Crystal, Space group, System, Theory, Remark, Result
cubic BN, "F-43m, no. 216", "(110) face, d_slab = 10.3 Å", GGA-PBE, -, mean distance to the nearest neighbour 1.529 Å; distance between the film's outermost nuclei 8.961 Å; shortest distance between two atoms 1.459 Å
monoclinic Al3PAsSb, "Cm, no. 8", "neutral phosphorus-on-antimony antisite defect, 36-atom simulation cell, with respect to the elemental phases", GGA-PBE, doubtful: it includes the strain energy of another functional's geometry, defect formation energy -1.07 eV
rhombohedral ZnSiPAs, "R3m, no. 160", "neutral arsenic-on-phosphorus antisite defect, 28-atom simulation cell, with respect to the elemental phases", DFT-LDA, -, defect formation energy 0.42 eV
fluorite-type CoSi2, Fm-3m, "(111) surface, 9.2 Å film", PET-MAD-S 1.6 (machine-learned potential), -, surface energy 1.51 J/m2